With r2SCAN+rVV10, we obtain for orthorhombic antipolar HfO2 (space group No. 61, Pbca) containing calcium on 3.12% of its cation sites and charge-balancing oxygen vacancies on 1.56% of its O sites (in-plane lattice fixed to the polar phase's (111) plane at +1% biaxial strain, most stable orientation of this phase, one Hf31CaO63 special quasirandom structure) (remark: not checked against measurements) a calculated VBM–CBM gap (counting any defect levels) of 4.4 eV.